Calculated properties

## Co3Si in P63/mmc, no. 194, uniaxially strained by -1.2% along [0001]
PET-MAD-S 1.6 (machine-learned potential) results
E_strained − E_unstrained: 1.838 meV per atom
uniaxial tensile stress (negative in compression): -4.795 GPa

## Hf2PtAl3 in Cmmm, no. 65, lattice parameters set to Ti2PtAl3 values
DFT-PBEsol results
calculated band gap: 0.0 eV

## ordered AlP0.25As0.75 in I-42m, no. 121
DFT-PBEsol results
E_f: -0.5 eV atom⁻¹

## PtRh4Au4 in I4/mmm, no. 139
BEEF-vdW results
calculated band gap: 0.0 eV

## CoCu2In2 in P3m1, no. 156
DFT (r2SCAN) results
density of states N(E) averaged over approximately EF ± 0.2 eV: 0.385 states/eV per atom
DOS spin polarization near EF: -28.57 %
maximum spin magnetic moment on a single atom: 1.545 Bohr magnetons

## La3H2FCl6 in Cm, no. 8
vdW-DF2 results
E_f: -2.5 eV atom⁻¹

## CaMgS2 in P4/mmm
TASK results
harmonic mean of the directional hole effective masses: 0.557 mₑ

## ZnSiN2 in R3m, no. 160
MACE-MPA-0 (machine-learned potential) results
remark: without LO-TO splitting
ω_max(Γ): 967 1/cm